{"compound": "Y2Pt4InAl", "space_group": "P-3m1", "method": "WC", "electronic DOS in a window of about ±0.2 eV centered on the Fermi energy [states/eV per atom]": 0.514}
{"compound": "PbSnS2", "space_group": "C2/m", "system": "(010)-oriented surface, 4.1-Å-thick slab", "method": "HSE06", "CBM depth below vacuum [eV]": 3.06}
{"compound": "Sb4Se3", "space_group": "R-3m", "system": "neutral Se vacancy (6-fold site), 28-atom cell, Sb-rich growth conditions", "method": "BLYP+D3", "remark": "doubtful: it includes the strain energy of another functional's geometry", "defect formation enthalpy ΔHf [eV]": 1.68}
{"compound": "InGa3P3As", "space_group": "R3m", "system": "Si-for-As substitution, 1-in-4 replacement", "method": "HSE06", "remark": "doubtful", "calculated widest gap in the density of states around EF [eV]": 0.686, "M_tot per cell [μB]": 0.000, "max. atomic spin moment ms [μB]": 0.000}
{"compound": "Mn4Co3Ni", "space_group": "Fmm2", "method": "r2SCAN", "heat of formation [eV atom⁻¹]": 0.33}
{"compound": "K4Au4SeS7", "space_group": "Imm2", "method": "v2-sregTM", "average electron effective mass [m₀]": 0.68}
{"compound": "arsenic dioxide (AsO2)", "space_group": "Pnma", "system": "free-standing 2D crystal, 2 layers thick", "method": "HSE06+D3", "calculated minimum direct energy gap [eV]": 5.391}
{"compound": "La2Co3NiSi4", "space_group": "C222", "system": "Zn-for-Co substitution (site 1 of 3), 1-in-9 replacement", "method": "r2SCAN", "lattice parameter a [angstrom]": 5.767, "b [angstrom]": 5.772, "cell length c [angstrom]": 9.872, "doped-site bond distance d_avg, averaged over the 4 nearest neighbours [angstrom]": 2.460, "atomic volume change ΔΩ/Ω0 [%]": 1.059}
{"compound": "M'-LuTaO4", "space_group": "P2/c", "system": "Te substituting for Lu, 1 in 4", "method": "mBJ", "M_tot per cell [μB]": 1, "max. atomic spin moment ms [μB]": 0.535}
{"compound": "Sc2AlN3", "space_group": "P21/m", "system": "(100)-oriented surface, 5.3-Å-thick slab", "method": "r2SCAN", "mean nearest-neighbour (NN) spacing [angstrom]": 1.947, "film thickness (nucleus to nucleus) [angstrom]": 4.045, "minimum nearest-neighbour distance [angstrom]": 1.844}
{"compound": "La4AsTe3", "space_group": "R-3m", "system": "(10-10)-oriented surface, 5.1-Å-thick slab", "method": "r2SCAN", "E_surf [J/m2]": 0.75}
{"compound": "NbCrN", "space_group": "P4/nmm", "method": "AM05", "electronic DOS in a window of about ±0.4 eV centered on the Fermi energy [states/eV per atom]": 0.403}